Calculated properties

r2SCAN+rVV10 predicts that the band of the rock of CH3 bonded to Si (the highest in wavenumber of 3 such; 3 modes per cell) at the reacting site before the step O-SiMe3* + InMe3 → O-InMe2* + SiMe4 (earlier: SiMe3(NMe2) binds at O-H and loses NMe2 as HNMe2) on α-cristobalite SiO2(101) surface with 4.9 single silanol groups per nm² (lateral cell size 1.6 nm²) (remark: such values missed their lab check in r2SCAN+rVV10) has a harmonic wavenumber of the lowest mode in the band of 852 cm^-1, a harmonic frequency ω of the band's highest-frequency mode of 876 cm^-1, an ω_harm for an E-field along the surface normal of 875 cm^-1 and an infrared absorption wavenumber (harmonic approx., in-plane field) of 855 cm^-1.
r2SCAN+rVV10 predicts that the reaction B-O + H2 → B-H + H-O of one molecule with one B-O bond in borosilicate glass with an atomic ratio B:Si = 4:15 (modeled as Si30B8O72) (attack on B bonded to 3 O, cleaving one 1.38 Å bond to O that bridges 2 B at 130°, site chosen for low product energy) (remark: the glass is a bond-switching model) has a computed Γ-point band gap of the cell before the molecule is introduced of 6.21 eV, a computed Γ-point electronic gap of the cell in the initial state (molecule in place, not yet reacted) of 6.26 eV, a computed Γ-point band gap of the cell at the transition state of 6.09 eV and a computed HOMO–LUMO gap of the product cell at Γ of 6.18 eV.
RPBE predicts that one Rh adatom at the A step of Al(111), the step with a square microfacet (remark: the same calculation in r2SCAN+rVV10 missed its lab check on metal adatoms; the adatom is metastable, as it's lower once it enters or rearranges the surface) has an adsorption energy at the step foot, relative to the free atom (negative = bound) of -6.229 eV.
r2SCAN+rVV10//rev-vdW-DF2 gives PF3-precovered Rh(111) (3.0 PF3 per nm²) with adsorbed (CH3)3CNH2 (simulation cell of 1.01 nm² in the surface plane) (remark: the same calculation in rev-vdW-DF2 missed its lab check on clean surfaces; the slab's lower magnetic state isn't used) an adsorption energy (negative values indicate binding) of -1.91 eV and a shift in adsorption energy vs. the clean surface (positive if weaker) of -0.24 eV.
HSE06 hybrid DFT predicts that a Ta–Mg defect pair (Ta_Hf–Mg_Hf) in monoclinic hafnium dioxide (space group P21/c) (charge -2, spin 1/2, about C1 symmetry, nucleus: Hf with 7 O at 2.05 to 2.24 Å, 3.43 Å from the atom with the most spin) (remark: hardly checked against measurements for such a metal; the isotropic part lacks core polarization) has a hafnium-177 hyperfine interaction tensor eigenvalue closest to zero of 19.4 MHz, a ¹⁷⁷Hf HFC principal value Aii (second largest in magnitude) of 20.3 MHz and a principal component of A(¹⁷⁷Hf) with the largest absolute value of 20.7 MHz.
r2SCAN meta-GGA gives a F–Be defect pair (F_i–Be_Si) in 4H-silicon carbide (4H polytype, charge state 0, point group Cs) a F-C bond distance at the defect site of 1.506 Å, a Be-F bond distance at the defect site of 1.518 Å and a net μ_spin of 1 Bohr magnetons.
ωB97M-V//r2SCAN+rVV10 predicts that the reaction Co(CO)3(NO) → Co(CO)2(NO)* + CO (neutral ligand's displacement) on hydroxylated α-Al2O3(0001), with 15.3 bridging OH per nm² (1.37 nm² cell) (remark: not checked against measurements; its electronic state is in doubt) has an activation energy with respect to the adsorbed reactant of 1.21 eV, a transition state energy with respect to the isolated reactants of 0.69 eV, an Eb,rev referenced to the adsorbed products of 0.76 eV and a ΔE‡_overall, largest rise from any state to a subsequent one, desorption step included of 1.21 eV.
HSE06 on r2SCAN geometries predicts that an In atom (neighbours O at 2.11, 2.11, 2.14 and 2.19 Å; H at 1.88 Å; nearest metal Zn at 2.88 Å; 1.88 Å from the defect) at interstitial H (charge -1; as H on metal; nearest metals In at 1.9 Å, Zn at 2.0 Å, In at 2.2 Å, In at 3.2 Å and In at 3.2 Å) in amorphous In-Zn oxide (In:Zn = 1:2) (remark: such values missed their lab check, which had only other elements; a learned potential made the glass; usually not the lowest form at this charge) has a QCC C_Q for In-115 of 261 MHz and a quadrupolar asymmetry parameter ηQ of 0.56.